r²SCAN+rVV10 gives zb-ZnO:Li,Al with Li on 8.33% and Al on 8.33% of cation sites (σ = 0, single SQS configuration, Zn40Li4Al4O48) (remark: not checked against measurements) a lattice constant a of 4.503 Å. DFT (r2SCAN) predicts that rock salt AlN with Sb on 4.17% of the cation sites (stress-free, one quasi-random Al46Sb2N48 cell) (remark: not checked against measurements) has a lattice constant a of 4.097 Å. DFT (LDA) predicts that ZrO2:(V,N) in the polar Pca2₁ phase, 3.12% cation-site V and 1.56% anion-site N (σ = 0, single SQS configuration, Zr31VO63N) (remark: not checked against measurements) has a lattice constant a of 5.215 Å, a lattice constant b of 5.006 Å and a lattice constant c of 5.025 Å. DFT (PBEsol) gives rocksalt-structured ZnO with substitutional Mn at a cation fraction of 33.3% (σ = 0, single SQS configuration, Zn32Mn16O48) (remark: not checked against measurements) a lattice constant a of 4.317 Å. DFT (r2SCAN) predicts that rock salt AlN with Be on 16.7% of the cation sites and Ge on 16.7% of the cation sites (stress-free, one quasi-random Al32Be8Ge8N48 cell) (remark: not checked against measurements) has a lattice constant a of 4.044 Å. DFT (PBEsol) gives AlN:Mg,Si (16.7 and 16.7 cat%, respectively), layered hexagonal structure with the layers fixed flat (ε_xx = ε_yy = -1% referred to the wurtzite phase's (0001) plane, one SQS realization, Al32Mg8Si8N48) (remark: not checked against measurements) a lattice constant a of 3.095 Å and a lattice constant c of 4.511 Å. r²SCAN+rVV10 predicts that a perovskite (BaTiO3)_8 cell with 1 H inserted interstitially and Ga occupying 1 of the Ti positions (most favorable arrangement found, cell and ions relaxed, space group P1, referred to pseudo-cubic axes a ≤ b ≤ c) (remark: not checked against measurements) has a lattice constant a of 3.962 Å, a lattice constant b of 4.029 Å, a lattice constant c of 4.045 Å, a volume per formula unit of 64.58 Å³, a mean bond angle at the anions that join octahedra of 173.4 degrees and a largest deviation of a cell angle from 90° of 0.3 degrees. DFT (LDA) gives GaN:Gd (33.3 cat%), layered hexagonal structure with the layers fixed flat (ε_xx = ε_yy = -2% referred to the wurtzite phase's (0001) plane, one SQS realization, Ga32Gd16N48) (remark: not checked against measurements) a lattice constant a of 3.306 Å and a lattice constant c of 5.736 Å. DFT (PBEsol) gives layered hexagonal (held flat) AlN with Mg on 6.25% of the cation sites and Mo on 2.08% of the cation sites (stress-free, one quasi-random Al44Mg3MoN48 cell) (remark: not checked against measurements) a lattice constant a of 3.320 Å and a lattice constant c of 4.167 Å. DFT (PBEsol) predicts that potassium-substituted perovskite SrZrO3 with 1 O vacancy, 2 K for Sr per 8 formula units (most stable configuration found, stress-free, Pm symmetry, pseudocubic setting (a ≤ b ≤ c)) (remark: not checked against measurements) has a lattice constant a of 4.101 Å, a lattice constant b of 4.103 Å, a lattice constant c of 4.106 Å, a volume per formula unit of 69.08 Å³, a mean bond angle at the anions that join octahedra of 159.9 degrees and a largest deviation of a cell angle from 90° of 0.1 degrees. DFT (PBEsol) gives a NaCl-type MgO–ZnO superlattice with (111) orientation (2/2 cation-layer stacking, stress-free, R-3m symmetry, a_pc ≤ b_pc ≤ c_pc) (remark: not checked against measurements) a lattice constant a of 4.239 Å, a lattice constant b of 4.239 Å, a lattice constant c of 4.239 Å, a volume per formula unit of 19.05 Å³ and a largest deviation of a cell angle from 90° of 0.1 degrees. DFT (r2SCAN) gives polar orthorhombic (Pca21) HfO2 with Ba on 3.12% of the cation sites and Ta on 6.25% of the cation sites (stress-free, one quasi-random Hf29Ta2BaO64 cell) (remark: not checked against measurements) a lattice constant a of 5.267 Å, a lattice constant b of 5.050 Å and a lattice constant c of 5.082 Å.